Calculations on AuCo₃Si₆ [No. 166] with r2SCAN yield a DOS at EF with SOC of 0.39 per eV per atom. With HSE06, we obtain for MoNb₂O₆ [No. 12] a computed E_gap of 0.69 eV. Calculations on RhY [No. 63] with r2SCAN yield an absorption cross section per unit volume of a small sphere in water from 400 to 700 nm of 13 μm²/μm³ and an absorption cross section per unit volume of a small sphere in water from 700 to 1350 nm of 3.8 μm²/μm³. Calculations on ZnMgKBr₅ [No. 15] with r2SCAN+rVV10 yield an energy above the ground-state hull of 26 meV atom⁻¹, a cohesive energy of 2.98 eV per atom and a density ρ of 3.71 g/cc.